## orthorhombic Cd₂Mg₂SSe₃ (space group Amm2)
r²SCAN results
length of lattice vector a: 4.225 Å
unit cell dimension b: 8.472 Å
cell parameter along the c axis: 11.89 Å
volumetric mass density: 4.233 g/cm3
average nearest-neighbor distance ⟨d_NN⟩: 2.542 Å
mean interatomic distance between selenium and its 4 nearest neighbouring atoms: 2.606 Å

## orthorhombic CoTeI (space group Pmmn), +1.6% uniaxial strain along [100]
r²SCAN+rVV10 results
length of lattice vector a: 3.832 Å
unit cell dimension b: 5.044 Å
cell parameter along the c axis: 8.202 Å
volumetric mass density: 6.567 g/cm3
average nearest-neighbor distance ⟨d_NN⟩: 2.562 Å
shortest I–neighbor distance in the first coordination shell: 2.602 Å

## Cd2Mg2S3Se (space group Pmm2), at 3 GPa
r²SCAN results
length of lattice vector a: 4.076 Å
unit cell dimension b: 4.085 Å
cell parameter along the c axis: 11.38 Å
volumetric mass density: 3.933 g/cm3
average nearest-neighbor distance ⟨d_NN⟩: 2.454 Å
shortest Se–neighbor distance in the first coordination shell: 2.513 Å

## trigonal RbAg₃Te₂ (space group P3̄m1)
r²SCAN results
length of lattice vector a: 5.915 Å
cell parameter along the c axis: 7.244 Å
volumetric mass density: 5.025 g/cm3
average nearest-neighbor distance ⟨d_NN⟩: 2.859 Å
shortest Rb–neighbor distance in the first coordination shell: 3.753 Å
longest Rb–X distance (X = first-shell neighbor): 3.753 Å

## Ge5SiN8 (space group F-43m), +0.75% biaxial strain in the (111) plane
r²SCAN results
length of lattice vector a: 8.171 Å
volumetric mass density: 6.128 g/cm3
average nearest-neighbor distance ⟨d_NN⟩: 1.887 Å
shortest N–neighbor distance in the first coordination shell: 1.811 Å
longest N–X distance (X = first-shell neighbor): 2.015 Å
lattice strain perpendicular to the (111) planes: -0.220 %

## orthorhombic Tl₃VO₄ (space group Imm2), -1.5% uniaxial strain along [100]
r²SCAN results
length of lattice vector a: 5.792 Å
unit cell dimension b: 8.280 Å
cell parameter along the c axis: 6.532 Å
volumetric mass density: 7.718 g/cm3
average nearest-neighbor distance ⟨d_NN⟩: 2.013 Å
shortest V–neighbor distance in the first coordination shell: 1.707 Å

## α-quartz SiO₂
r²SCAN results
length of lattice vector a: 4.925 Å
cell parameter along the c axis: 5.423 Å
volumetric mass density: 2.627 g/cm3
average nearest-neighbor distance ⟨d_NN⟩: 1.612 Å
mean interatomic distance between silicon and its 4 nearest neighbouring atoms: 1.615 Å
lab value: a = 4.914, c = 5.405 Å (α-quartz), density = 2.65 g/cm³ (α-quartz (low quartz))

## orthorhombic GaAl₂P₃ (space group C222₁)
r²SCAN results
length of lattice vector a: 5.464 Å
unit cell dimension b: 16.40 Å
cell parameter along the c axis: 5.465 Å
volumetric mass density: 2.938 g/cm3
average nearest-neighbor distance ⟨d_NN⟩: 2.366 Å

## CaInN (space group P4/nmm)
r²SCAN results
length of lattice vector a: 3.658 Å
cell parameter along the c axis: 8.222 Å
volumetric mass density: 5.097 g/cm3
average nearest-neighbor distance ⟨d_NN⟩: 2.171 Å

## tetragonal Nb₅Fe (space group P4/mmm), -0.8% biaxial strain in the (001) plane
r²SCAN results
length of lattice vector a: 3.217 Å
cell parameter along the c axis: 9.761 Å
volumetric mass density: 8.556 g/cm3
average nearest-neighbor distance ⟨d_NN⟩: 2.774 Å
shortest Fe–neighbor distance in the first coordination shell: 2.725 Å
longest Fe–X distance (X = first-shell neighbor): 2.725 Å

## Ga3AlPSb3 (space group Cm), +2% biaxial strain in the (010) plane
r²SCAN results
length of lattice vector a: 14.27 Å
unit cell dimension b: 4.185 Å
cell parameter along the c axis: 7.460 Å
volumetric mass density: 4.788 g/cm3
average nearest-neighbor distance ⟨d_NN⟩: 2.539 Å
shortest Ga–neighbor distance in the first coordination shell: 2.413 Å

## orthorhombic Ga₃AlAs₂Sb₂ (space group Pmm2)
r²SCAN results
length of lattice vector a: 4.181 Å
unit cell dimension b: 4.182 Å
cell parameter along the c axis: 11.81 Å
volumetric mass density: 5.063 g/cm3
average nearest-neighbor distance ⟨d_NN⟩: 2.529 Å